DFT results

B19 AuTi martensite, temperature: 300 K; r2SCAN meta-GGA; phonon frequency below which 50% of the heat is carried 54 cm^-1; phonon frequency below which 90% of the heat is carried 170 cm^-1